1. KBaCrCl6 (#163): r²SCAN+U+rVV10 saturation magnetization 0.13 T
2. Tl3AmS3 (P21/m): r²SCAN+rVV10 number of electrons in occupied 6s states per Tl atom 1.8, band center ε_6s − E_F of occupied Tl states -4.94 eV, number of electrons in occupied 6p states per Tl atom 1.0, number of electrons in occupied 6d states per Am atom 2.0, number of electrons in occupied 5f states per Am atom 6.4, band center ε_5f − E_F of occupied Am states -0.86 eV